Calculated properties

At the GGA-PBEsol level, the band of the antisymmetric Si-C stretch of CH3 bonded to Si (mixed with the antisymmetric Si-N stretch of N bonded to three Si; the higher in wavenumber of 2 such; one mode per cell) at the reacting site after the step N-H* + SiMe3(NMe2) → N-SiMe3* + HNMe2 on amorphous Si3N4 surface carrying 4.3 × 10¹⁴ NH2/cm² and 4.3 × 10¹⁴ NH/cm² (computational cell 1.2 nm² in area) (remark: such values missed their lab check in r2SCAN+rVV10; one small patch, and a learned potential made the glass; the product may have lower forms; less sure, as it couples to atoms that were held) shows a harmonic wavenumber of 706 cm-1. According to r²SCAN+rVV10, the band of the O-H stretch of hydrogen-bonded OH bonded to Si (the 3rd highest in wavenumber of 3 such; one mode per cell) at the reacting site after the step O-SiMe3* + Sn(NMe2)4 → O-Sn(NMe2)3* + SiMe3(NMe2) (earlier: SiMe3(NMe2) binds at O-H and loses NMe2 as HNMe2) on α-cristobalite SiO2(101) with 4.9 single silanols per nm² (1.6 nm² cell) (remark: such values missed their lab check in r2SCAN+rVV10; the product may have lower forms) has a harmonic wavenumber of 2909 cm-1 and a harmonic wavenumber with D in place of H of 2116 cm-1. According to r²SCAN, the H–Ga complex (H_i–Ga_Al) in AlN (charge -1, Cs symmetry, local vibrational mode: the 2nd highest of 3) has a harmonic wavenumber of 1700 cm-1 and a harmonic wavenumber (D in place of the defect's H) of 1222 cm-1. At the PBEsol at r²SCAN's lattice level, the Sn–Be complex (Sn_In–Be_In) in InP (charge 0, Cs symmetry, local vibrational mode: the 3rd highest of 6) shows a harmonic wavenumber (64-site cell, one k-point) of 416 cm-1. At the RPBE at r²SCAN's lattice level, the Ta–Si complex (Ta_Hf–Si_Hf) in HfZrO4 [Pc] (polar orthorhombic phase, Hf and Zr in alternate (001) planes, charge +1, C1 symmetry, local vibrational mode: the highest of 3, mainly a stretch of O-Si) (remark: its lab check passed, but had no case like this) shows a harmonic wavenumber of 828 cm-1. According to r²SCAN, the Si–C complex (Si_Ga–C_O) in β-Ga2O3 (charge -1, at a 4-fold site of O and a 4-fold site of Ga, Cs symmetry, local vibrational mode: the highest of 2, shared by the defect's C and Si) (remark: its lab check passed, but had no case like this) has a harmonic wavenumber of 1010 cm-1, a harmonic wavenumber (³⁰Si in place of ²⁸Si at the defect's Si) of 1005 cm-1 and a harmonic wavenumber (¹³C in place of ¹²C at the defect's C) of 979 cm-1. At the r²SCAN+rVV10 level, the band of the bend of OH bonded to two Hf (the 2nd highest in wavenumber of 3 such; one mode per cell) at the reacting site before the step O-H* + O-HfCl3* → (O)2HfCl2* + HCl (earlier: HfCl4 binds at O-H and loses Cl as HCl; one surface proton had also moved) on OH-terminated monoclinic HfO2(001) (7.6 bridging OH nm⁻²) (computational cell 1.1 nm² in area) (remark: such values missed their lab check in r2SCAN+rVV10) shows a harmonic wavenumber of 1055 cm-1 and a harmonic wavenumber with D in place of H of 768 cm-1. At the GGA-PBEsol level, the band of the antisymmetric Mo-O stretch of O bonded to Mo (mixed with the Si-O stretch of O bonded to Mo and Si; one mode per cell) at the reacting site after the step O-H* + MoO2Cl2 → O-MoO2Cl* + HCl on 4H-SiC(0001) slab with one OH adsorbed on every first-layer Si atom (computational cell 1.0 nm² in area) (remark: an idealized termination; the product may have lower forms) shows a harmonic wavenumber of 964 cm-1. According to r²SCAN+rVV10, the band of the C-O stretch of O bonded to C and two Mo (the highest in wavenumber of 3 such; one mode per cell) at the reacting site after the step Ru(dmbd)(CO)3 → Ru(dmbd)(CO)2* + CO* (dmbd = 2,3-dimethylbutadiene) on bare Mo(110) (1.1 nm² cell) (remark: such values missed their lab check in r2SCAN+rVV10; the product may have lower forms) has a harmonic wavenumber of 1343 cm-1 and a harmonic wavenumber with D in place of H of 1343 cm-1. According to PBEsol at r²SCAN's lattice, the Ti–B complex (Ti_Hf–B_Si) in HfSiO4 [I41/amd] (charge -1, C2v symmetry, local vibrational mode: the 2nd highest of 4, in a phonon gap) (remark: its lab check passed, but had no case like this) has a harmonic wavenumber of 820 cm-1. According to r²SCAN+rVV10, the band of the wag of H bonded to Ru and Si (the higher in wavenumber of 2 such; one mode per cell) at the reacting site before the step SiH3* → SiH2* + H* (earlier: SiH4 dissociates at its bond to H) on pristine Ru(0001) (computational cell 1.0 nm² in area) (remark: such values missed their lab check in r2SCAN+rVV10; other bonds also changed, which the equation doesn't show) has a harmonic wavenumber of 393 cm-1 and a harmonic wavenumber with D in place of H of 283 cm-1. According to r²SCAN+rVV10, a loss peak (mostly the umbrella of CH3 bonded to Si) in the infrared difference spectrum (after less before, reacting groups only, field normal to the surface, 20 cm-1 line width) of the step Cl* + SiMe3* → SiMe3Cl (earlier: SiMe3Cl dissociates at its bond to Cl) on pristine Ir(111) (computational cell 1.0 nm² in area) (remark: such values missed their lab check in r2SCAN+rVV10; the product may have lower forms) has a harmonic wavenumber of 1255 cm-1.